Simulation summary

formula, space group, case, experiment, theory, remark, result
LiCdI3 (lithium cadmium iodide), C2/m, -, -, PET-MAD-S 1.6+D3(BJ) (machine-learned potential), -, volume 36.4 Å³/atom
ZrTiO4 (zirconium titanium oxide), Pmn2_1, -, ZrTiO4 (Pbcn): formation enthalpy -2024.1 kJ/mol (298 K), MS2, doubtful: it includes the strain energy of another functional's geometry, formation energy -3.22 eV/atom
Sr2CN2ClBr, Cm, -, -, HSE06, -, formation energy -1.61 eV/atom
CsTlTe (cesium thallium telluride), P3m1, -, -, r2SCAN+SOC, -, electron effective mass 0.81 m_e
RbLiH2Br4, I222, -, -, revM06, -, theoretical band gap 6.75 eV
SrRh2Zn, R-3m, -, -, GAM, doubtful: it includes the strain energy of another functional's geometry, formation energy 0.02 eV/atom
Ti4VGa5, P4/mmm, "(110) surface, 7.7 Å film", -, r²SCAN, -, surface energy 1.59 J/m2
Y2TeSe2, C2/m, -, -, GW (G0W0 from r2SCAN), -, theoretical band gap 1.79 eV
Pb2ZrTiO6 (lead zirconium titanium oxide), R3m, "substitutional Sb on the Pb site (Sb_Pb) (site 2 of 2), 1 in 8", -, MACE-MPA-0 (machine-learned potential), -, substitution energy 0.66 eV
Ti3InN, C2/m, -, -, r²SCAN, -, formation energy -0.96 eV/atom
AgNCO, P2_1/m, "substitutional Ni on the Ag site (Ni_Ag), 1 in 8", -, rVV10, -, net spin moment of the cell 1 μB; largest spin moment on one atom 0.863 μB
Ta-Sn compound TaSn2, P6_422, "(0001) surface plane, 9.8 Å film", -, r2SCAN+SOC, -, surface energy 1.27 J/m2